Formula	Space group	System	Method	Remark	Result
TiNb4Mo3	R-3m	(10-10) surface	DFT (PBEsol)	-	E_vac − E_F 3.9 eV
ZnSb2F8	C2/m	-	optB86b-vdW	-	calculated energy gap 4.2 eV
trigonal CoFeSi	P-3m1	-	DFT (r2SCAN)	-	incompressibility 245 GPa
tetragonal Fe8Si	I4/mmm	-	DFT (r2SCAN)	-	E_f 0.0 eV per atom
tetragonal Co4La8Ba	I4/m	-	DFT (r2SCAN)	-	avg. imaginary dielectric constant from band-to-band transitions (800–2500 nm) 43.9; ⟨σ_abs⟩/V over the 700–1350 nm band for a small sphere in H₂O 5.1 μm² per μm³; ⟨σ_abs⟩/V over the 400–700 nm band for a small sphere in H₂O 16.1 μm² per μm³
tetragonal Mo2Nb5Ta5	P4/mmm	-	Meep, on r2SCAN	-	image contrast of the mask's dense lines 90.9 %; two-pitch best-focus delta of the mask 13.0 nm
tetragonal Al2BaTe4	P4/nbm	-	r2SCAN+rVV10	-	shear elastic modulus 16 GPa; Young's modulus (Y) 40 GPa
calcite-type InBO3	R-3c	-	r2SCAN+rVV10 with independent particles and HSE06's gap, at 589 nm	-	refractive-index anisotropy Δn at 589 nm (when below the direct energy gap) 0.084; refractive index n at 589 nm (below the direct band gap) 1.81
tetragonal GaBe2CuSe4	I-4	-	DFT (r2SCAN)	-	E_f -0.7 eV per atom
anti-CdI2-type ditantalum carbide	-	(01-11) face	DFT (r2SCAN)	-	surface formation energy 2.7 J/m^2
rhombohedral GaCdSbTe	R3m	-	derived from AMSET without the carriers' screening of phonons (r2SCAN's bands fitted to HSE06's, with spin-orbit coupling), and from the phonons' Boltzmann equation (r2SCAN+rVV10)	-	peak n-type ZT at 300 K with the calculated lattice thermal conductivity 0.0313
orthorhombic HfGe2 (hafnium digermanide)	Cmcm	-	DFT (r2SCAN)	-	shear elastic modulus 74 GPa; Young's modulus (Y) 185 GPa
cubic SnZr3O8	P-43m	(1 1 0) face	r2SCAN+rVV10	-	surface formation energy 2.2 J/m^2
tetragonal TiCrPdO6	P42nm	-	r2SCAN+U	-	crystal density 5.48 g/cc; energy above the convex hull of competing phases 36 meV/atom
rhombohedral GdLaO2	R-3m	temperature: 300, grain: 50, mass of: O, mass: 40.0	Boltzmann equation in r2SCAN, with O's mass set to 40	without scattering by electrons or spins; metallic, and in good metals electrons carry most of the heat; the lattice part leaves out scattering by electrons, so may be too high	average lattice thermal conductivity at 300 K (BTE, r2SCAN) with the atomic mass of one element changed 12.20 W/mK; maximum directional κ_L at 300 K from the r2SCAN phonon Boltzmann transport equation with one element's mass modified 13.55 W/mK; smallest principal component of the lattice thermal conductivity tensor at 300 K from the Boltzmann transport equation with r²SCAN and a modified mass for one element 9.50 W/mK; lattice thermal conductivity anisotropy κ_max/κ_min at 300 K with one element's mass changed (BTE, r2SCAN) 1.43; isotopically pure average lattice thermal conductivity at 300 K (r2SCAN, BTE, one element's mass changed) 12.32 W/mK; κ_L along a at 300 K (BTE, r2SCAN, one element's mass modified) 13.55 W/mK
tetragonal Al2Pd5Y	I4/mmm	-	DFT (r2SCAN)	-	crystal density 8.92 g/cc; energy above the convex hull of competing phases -36 meV/atom; cohesive energy (E_coh) 4.93 eV per atom; D(E_F) 0.24 per eV per atom